Computed values

At the GGA-PBEsol level, Ce:HfO2 in the non-polar Pbcn phase, 6.25% Ce on cation sites (coherent with the (111) plane of the polar phase at +1% biaxial strain, in its own most stable orientation, one SQS supercell (Hf30Ce2O64)) (remark: not checked against measurements) shows a shortest edge of the pseudocubic cell of 5.021 Å, a middle edge of the pseudocubic cell of 5.194 Å and a longest edge of the pseudocubic cell of 5.493 Å.
At the harmonic transition-state theory on rev-vdW-DF2 level, the reaction Al(C2H5)3* → Al(C2H5)2* + C2H5* on Al-terminated θ-CuAl2(001) precovered with 2.2 acac per nm² (1.83 nm² cell, acac: acetylacetonate) (remark: this method missed its lab check on clean surfaces' barriers; the layer has a lower arrangement that the search missed; the surface itself rearranges; the layer rearranges into a higher form than its reference, and a lower one may exist; only an estimate, as no saddle converged; may be too fast, as any rise to the separated fragments isn't counted) shows a log10 of the reaction probability per collision from the gas (300 °C, if the layer doesn't block it) of -5.5.
At the r2SCAN on HSE06 geometries level, a vacancy on the Al sublattice paired with interstitial H in α-Al2O3 (-1 charge state, S = 1/2, symmetry close to C1) shows a net spin on all the Al atoms of -0.01 electrons, a net spin on all the H atoms of 0.00 electrons and a net spin on all the O atoms of 1.01 electrons.
At the r²SCAN level, B substituting for Si at the 90° Shockley partial in cubic Si in Fd-3m (Burgers vector 1/6⟨112⟩, line along ⟨110⟩, glide plane (111), core structure: glide set, with the double-period reconstruction, one defect per 15.4 Å of line) shows a distance from B to its nearest atom (in the bulk, charge -1) of 2.08 Å and a Löwdin charge of B (in the bulk, charge -1) of -0.76 e.
According to r²SCAN, Re located at the Σ7 (321)[-111] symmetrical tilt grain boundary in body-centred cubic Mo (Mo-site substitution, d = 1.8 Å from the GB plane, GB area per solute 0.93 nm²) (remark: this method missed its lab check) has a segregation energy from a substitutional site in bulk Mo (negative if bound) of -0.26 eV.
At the optB88-vdW//r2SCAN+rVV10 level, the reaction N-H* + Hf(NMe2)4 → N-Hf(NMe2)3* + HNMe2 (Hf(NMe2)4 = tetrakis(dimethylamido)hafnium) at a full inhibitor layer of acetic acid (bound by AcOH + NH2* → C2H3O2* + NH3; 4.3 per nm²) on non-crystalline Si3N4 with 4.3 surface NH2 and 4.3 surface NH per square nanometer (1.16 nm² surface unit cell) (remark: not checked against measurements; its edge-sharing tetrahedra may be unusually reactive; one patch of a glass that a learned potential made; the slab has a lower form) shows a transition-state energy (relative to the separated reactants) of 0.24 eV, an activation barrier (from the adsorbed state) of 1.33 eV, a shift of the transition-state energy by the inhibitor (inhibited less uninhibited surface, each at its best site) of 1.18 eV, a reaction energy (from the separated reactants to the adsorbed products) of -0.13 eV and a reaction energy (from the separated reactants to the separated products) of -0.29 eV.
At the r2SCAN+rVV10//PBE0-D3(BJ) level, the gas-phase reaction CH3NHCHCH2 → CH3NH2 + C2H2 (remark: not checked against measurements) shows a reaction enthalpy at 298 K of 182.3 kJ/mol.
At the GGA-PBEsol level, the ledge along [-12-10] on the (10-10)-oriented surface of hexagonal Ru in P63/mmc ((30-31) vicinal slab, no reconstruction, step height 1 layer, terrace width 12.7 Å, short first interlayer spacing on the terrace, second-lowest-energy step-edge termination (PBEsol), minimum coordination number 6 at Ru) (remark: the same calculation in r2SCAN+rVV10 missed its lab check) shows a step formation energy per period of 769 meV and a step formation energy per length of 286.3 meV/Å.
According to r2SCAN molecular dynamics, the recoil ejection of Cl from the surface of initially bare monoclinic HfO2(-111), then modified (added HCl: 3.1 per nm²) (momentum imparted along the outward normal to the topmost atom, Cl, held to the surface by 1 Cl-Hf bond, 1.31 nm² surface cell at 0 K) (remark: not checked against measurements; the fragment may still share charge with the slab where its flight was stopped; from the kinematics of one elastic head-on hit from behind, so not a sputtering threshold) has a minimum He ion energy to give the threshold recoil of 16.3 eV, a minimum Ne ion energy to give the threshold recoil of 6.44 eV, a minimum Ar ion energy to give the threshold recoil of 5.97 eV, a minimum Kr ion energy to give the threshold recoil of 7.12 eV, a minimum Xe ion energy to give the threshold recoil of 8.89 eV and a minimum electron energy to give the threshold recoil of 88.5 keV.
According to PBEsol ΔSCF on r2SCAN+rVV10 geometries, a C atom (bonded to 2 H, O and C) of intact adsorbed EtOH on clean C54-TiSi2(001) (coverage 0.64 × 10¹⁴ cm⁻²) (remark: not checked against measurements; the thin slab distorts; the surface is metastable, as it has a lower form) has a core-level C 1s binding-energy shift (relative to C bonded to 2 H, O and C in gaseous EtOH, after adding the adsorbate-free surface's work function) of -1.19 eV.
According to RPBE ΔSCF on r2SCAN+rVV10 geometries, a C atom (in C8H23HfN4; bonded to 3 H and N; one of 7 alike) of reacted Hf(NMe2)4 (split into C8H23HfN4 (on W) and H (on W)) on adsorbate-free W (110) facet (coverage 0.88 × 10¹⁴ cm⁻²) (remark: not checked against measurements; other products may be lower) has a core-level C 1s binding-energy shift (relative to C bonded to 3 H and N in gaseous Hf(NMe2)4, after adding the adsorbate-free surface's work function) of -0.56 eV.
At the ωB97M(2)//PBE0-D3(BJ) level, the gas-phase reaction YCl2(NEtMe) → YCl2 + NEtMe (remark: not checked against measurements) shows a bond dissociation enthalpy at 298 K of 366.1 kJ/mol.